Computed values

Formula, Space group, Case, Functional, Result
monoclinic BiSbS3, "C2/m, monoclinic", "2D sheet, 2 layers thick", PBE+D3(BJ), ionisation energy 5.76 eV
SnSi2, Cm, -, PBE0, calculated width of the largest electronic gap close to EF 1.453 eV; calculated energy gap between occupied and unoccupied states 1.453 eV
hexagonal TaMo3N4, "P-6m2, hexagonal", "point defect C_N (next to 3 Mo and 3 Ta), 6.25% C doping", GGA-PBEsol, unit cell dimension a 2.863 Å; lattice parameter c 11.36 Å; relative change in volume per atom 0.375 %
SnSi3H, -, "2D sheet, F substituted for the outermost H atoms", GGA-PBEsol, calculated direct band gap 0.680 eV